AcZn2VN4 [I-42m] by PBEsol → static dielectric constant 22.8
I2KTl [R3m, No. 160], +1.5% uniaxial deformation along [11-20] by r2SCAN → static dielectric constant 9.4
H2SSr2 [I4/mmm, No. 139] by PBEsol → static dielectric constant 12.7
F4HLi5 [R-3m, No. 166], (0001) in-plane biaxial strain of +2% by PBEsol → static dielectric constant 11.1
CdSeTe3Zn3 [Pmm2, No. 25], lattice parameters set to MgZn3SeTe3 values by PBEsol (remark: doubtful) → static dielectric constant 11.4
LuO3Sc [P-6m2, No. 187] by PBEsol → static dielectric constant 12.6
Li2CdGeBr6 [R3], on the lattice of Li2CdSnBr6 by PBEsol → static dielectric constant 23.6
Mg2GeO4 [Imma], at 16 GPa by PBEsol → static dielectric constant 7.7
AgAsNa2S4 [I-4, No. 82] by r2SCAN → static dielectric constant 15.9
AlF6Y [Fm-3m, No. 225], (001) in-plane biaxial strain of +1.5% by PBEsol → static dielectric constant 5.6
Br6IrLiRb2 [P-3m1, No. 164], (11-20) in-plane biaxial strain of +1.2% by PBEsol → static dielectric constant 8.4
ZnIn3AsTe4 [P1], on the lattice of ZnIn3AsSe4 by r2SCAN → static dielectric constant 12.5
CaF2 [Pnma] by PBEsol → static dielectric constant 12.0; vs expt.: CaF2 (Fm-3m): static permittivity = 6.8 (at 100 kHz)
O3PdSr [C2/m, No. 12], (010) in-plane biaxial strain of +2% by PBEsol → static dielectric constant 19.5
Br4InNaRb2 [P2/m, No. 10] by r2SCAN → static dielectric constant 10.0
BrFTl2 [R-3m, No. 166] by PBEsol → static dielectric constant 33.7
Ag3C6CoN6 [P-31m, No. 162] by r2SCAN → static dielectric constant 4.2
BeTe2Zn [P-4m2, No. 115], +1.6% uniaxial deformation along [110] by PBEsol → static dielectric constant 10.1
FrI2K2ORb [I4mm, No. 107] by r2SCAN → static dielectric constant 6.5
Ba2AlAsO6 [Fm-3m] by r2SCAN (remark: doubtful) → static dielectric constant 28.1
Ag3RbTe2 [P-3m1, No. 164], (0001) in-plane biaxial strain of +0.8% by PBEsol → static dielectric constant 8.1
Br6GaRbZn [P312, No. 149] by r2SCAN → static dielectric constant 8.4
HO4Rb3Se [P-43m, No. 215] by LDA → static dielectric constant 5.7
Ag2CaCl6Sr [R3, No. 146] by PBEsol → static dielectric constant 8.3